{"formula": "CuPdSn6", "sg": "R-3, no. 148", "xc": "DFT-PBEsol", "elastic stiffness c33 [GPa]": 69.34, "elastic stiffness c44 [GPa]": 20.81, "νH": 0.391, "longitudinal sound speed in the polycrystalline material [km s⁻¹]": 3.405, "polycrystalline transverse sound velocity [km s⁻¹]": 1.443, "Debye temperature derived from elastic moduli [K]": 170.0}
{"formula": "BaSnCl4", "sg": "P4/mmm", "xc": "hybrid DFT (HSE06)", "elastic stiffness c33 [GPa]": 65.19, "elastic stiffness c44 [GPa]": 4.65, "νH": 0.370, "longitudinal sound speed in the polycrystalline material [km s⁻¹]": 3.661, "polycrystalline transverse sound velocity [km s⁻¹]": 1.660, "Debye temperature derived from elastic moduli [K]": 179.0}
{"formula": "KIrTe2", "sg": "P-3m1", "xc": "DFT-PBEsol", "elastic stiffness c33 [GPa]": 59.04, "elastic stiffness c44 [GPa]": 23.09, "νH": 0.259, "longitudinal sound speed in the polycrystalline material [km s⁻¹]": 3.458, "polycrystalline transverse sound velocity [km s⁻¹]": 1.971, "Debye temperature derived from elastic moduli [K]": 215.7}
{"formula": "TePCl", "sg": "P3m1", "case": "on the lattice of TeAsCl", "xc": "HSE06+D3", "elastic stiffness c33 [GPa]": 11.62, "elastic stiffness c44 [GPa]": 6.89, "νH": 0.150}